Calculated properties

SrAu2AgAl2 in P-3m1, trigonal / HSE / theoretical band gap: 0.00 eV